According to PBE, $\mathrm{V_{Sn}}^{×}$ (site 1 of 3) in SiSn (space group P3m1) (24-atom host supercell) (remark: doubtful: the moment doesn't fit the electron count, so bands are partly filled on this k-mesh) has a total magnetization of the cell of 0.505 μ_B and a largest local magnetic moment (spin contribution) of 0.126 μ_B. At the PBE+D3+U level, Ag substituting for Zn in ZnSiN2 (space group P3m1) (25% Ag) (remark: doubtful) shows a total magnetization of the cell of 0.999 μ_B and a largest local magnetic moment (spin contribution) of 0.184 μ_B.